DFT results

With HSE06, we obtain for B5N3PAs in Imm2 a computed band gap of 1.31 eV.